formula; space group; system; theory; remark; result; measured
WMoB4; #187; -; r2SCAN meta-GGA; -; "density 9.38 g/cm³; energy above competing phases 52 meV/atom; cohesive energy 6.73 eV/atom; states at Fermi level 0.12 per eV per atom"; -
RbSc4Se5; #160; -; r²SCAN+rVV10; -; volume 22.8 Å³/atom; -
PtCu3Ga8; #123; wavelength: 532, thickness: 10; r²SCAN, from the optical spectrum; -; plasma energy of the free electrons 6.47 eV; -
K2MgSe2; #72; -; r2SCAN meta-GGA; -; electronic permittivity 3.52; -
Tl2PtTiSe4; #140; -; r²SCAN+rVV10; -; magnetic moment 0.00 μB/atom; -
TcAs; P213; -; r2SCAN meta-GGA; -; formation energy -0.21 eV/atom; -
LiBaNiGe; #63; -; r2SCAN meta-GGA; -; formation energy -0.31 eV/atom; -
MoReRh2; #123; -; r2SCAN meta-GGA; -; "density 14.19 g/cm³; energy above competing phases 77 meV/atom; cohesive energy 6.15 eV/atom; states at Fermi level 0.78 per eV per atom"; -
Rb4Hg3Sn3F18; #12; -; r²SCAN+rVV10 with independent particles and HSE06's gap, where absorption reaches 1 per μm; by direct transitions alone, 0.15 eV above the indirect gap; photon energy at which absorption reaches 1 per μm 3.56 eV; -
Ta2Te; #129; -; phonons alone in r²SCAN, at 300 K; -; mean free path of electrons at 300 K in r2SCAN 2.0 nm; -
SrMg3Pd; #127; -; r2SCAN meta-GGA; -; "share of sunlight that a flat surface absorbs 20 %; plasmonic quality −ε1/ε2 at 633 nm 2.41; reflectance at 633 nm 83 %; transmittance of daylight through a film 10 nm thick 49 %; contrast of the reflectance between polarisations at 633 nm 7 points; ratio of the second-greatest to the greatest of the three principal plasma energies 0.64"; -
Ti2O3S; #5; -; r2SCAN meta-GGA; without LO-TO splitting; highest zone-center phonon 1027 cm-1; -
ScVNi6; #194; -; r2SCAN meta-GGA; -; root-mean-square Fermi velocity 2.28 10⁵ m/s; -
LuPtAs; #216; -; r²SCAN+D4; -; formation energy -0.96 eV/atom; -
VP2; #12; -; r²SCAN+rVV10; -; "density 4.62 g/cm³; energy above competing phases -21 meV/atom; cohesive energy 4.70 eV/atom; states at Fermi level 0.11 per eV per atom"; density = 4.557 g/cm³ (X-ray)
In2S3; Ia-3; -; r²SCAN+rVV10; -; "lowest optical vibration 50 cm⁻¹; highest vibration at Γ, with the longitudinal shift 344 cm⁻¹"; -